DFT results

| formula | system | method | remark | atoms-in-molecules (AIM) charge on the Ta undergoing attack [e] | net atomic charge of the leaving N from Bader analysis [e] |
|---|---|---|---|---|---|
| amorphous Ta3N5 network | reaction Ta-N + HCl → Ta-Cl + H-N of one molecule with one Ta-N bond, before the molecule is introduced, representative 2.12 Å Ta–N bond, attacked Ta with 6 N neighbours, leaving N with 4 Ta at 88°, 99°, 171° to the bond | r2SCAN+rVV10 | a learned potential made the glass | 2.62 | -1.54 |